First-principles data

monoclinic Zn3TeSe2 in #9 was studied in DFT (r2SCAN), where its index of refraction (polarization at polar angle 52° from z, azimuth 0° from x) equals 2.632, its refractive index n_b (E ∥ b) equals 2.633 and its index of refraction (polarization at polar angle 38° from z, azimuth 180° from x) equals 2.638.
monoclinic LuY3O6 in #5 was studied in DFT (r2SCAN), where its refractive index n_b (E ∥ b) equals 1.943, its index of refraction (polarization at polar angle 57° from z, azimuth 0° from x) equals 1.944 and its index of refraction (polarization at polar angle 33° from z, azimuth 180° from x) equals 1.945.
Li2O2 in P-62m was studied in DFT (r2SCAN), where its ordinary index of refraction n_o (E ⊥ c) equals 1.547 and its n (E ∥ c) equals 1.853.
Within DFT (r2SCAN), Mg2Sn3O8 in P63mc is found to have an ordinary index of refraction n_o (E ⊥ c) of 1.932 and a n (E ∥ c) of 1.755.
Within r²SCAN and r²SCAN+rVV10, triclinic BaAu2SnSeS3 in #1 is found to have an index of refraction (polarization at polar angle 51° from z, azimuth −32° from x) of 2.398, an index of refraction (polarization at polar angle 89° from z, azimuth 58° from x) of 2.539 and an index of refraction (polarization at polar angle 39° from z, azimuth 149° from x) of 2.744.
Within DFT (r2SCAN), triclinic SrCaAl2Si2N6 in #1 is found to have an index of refraction (polarization at polar angle 30° from z, azimuth 80° from x) of 2.088, an index of refraction (polarization at polar angle 85° from z, azimuth 180° from x) of 2.114 and an index of refraction (polarization at polar angle 60° from z, azimuth −87° from x) of 2.148.
Within DFT (r2SCAN), orthorhombic Ag2AuPS4 in #42 is found to have an index of refraction for a-polarized light of 2.790, a refractive index n_b (E ∥ b) of 2.538 and a n (E ∥ c) of 2.539.
rhombohedral La4Ge3S12 in #161 was studied in DFT (r2SCAN), where its ordinary index of refraction n_o (E ⊥ c) equals 2.530 and its n (E ∥ c) equals 2.539.
Li2TaNbO6 in R3 was studied in DFT (r2SCAN), where its ordinary index of refraction n_o (E ⊥ c) equals 2.197 and its n (E ∥ c) equals 2.175.
Within DFT (r2SCAN), orthorhombic beryllium metaphosphate (BeP2O6) in #20 is found to have an index of refraction for a-polarized light of 1.527, a refractive index n_b (E ∥ b) of 1.514 and a n (E ∥ c) of 1.509.
tetragonal Mg2AuInSe4 in #121 was studied in r²SCAN and r²SCAN+rVV10, where its ordinary index of refraction n_o (E ⊥ c) equals 2.616 and its n (E ∥ c) equals 2.491.
Within r²SCAN and r²SCAN+rVV10, orthorhombic Al2Se2S in #44 is found to have an index of refraction for a-polarized light of 2.279, a refractive index n_b (E ∥ b) of 2.252 and a n (E ∥ c) of 2.232.
Within r²SCAN and r²SCAN+rVV10, rhombohedral CaLaAsS in #160 is found to have an ordinary index of refraction n_o (E ⊥ c) of 2.907 and a n (E ∥ c) of 2.694.
Within DFT (r2SCAN), trigonal SrInAlF6 in #149 is found to have an ordinary index of refraction n_o (E ⊥ c) of 1.529 and a n (E ∥ c) of 1.511.
orthorhombic Ba3SnO4 in #31 was studied in DFT (r2SCAN), where its index of refraction for a-polarized light equals 2.228, its refractive index n_b (E ∥ b) equals 2.093 and its n (E ∥ c) equals 2.092.
Within DFT (r2SCAN), PN2H in P212121 is found to have an index of refraction for a-polarized light of 1.936, a refractive index n_b (E ∥ b) of 1.826 and a n (E ∥ c) of 1.874.